crystal	case	theory	remark	oxygen-17 quadrupolar coupling C_Q [MHz]
InGaZnO4 (amorphous, low density, 5.24 g/cm³)	O atom (bonded to 1 In, 1 Ga and 1 Zn at 1.84 to 2.18 Å), quenched structure 2, no defects	HSE06 on r2SCAN geometries	such values missed their lab check; a learned potential made the glass	-4.53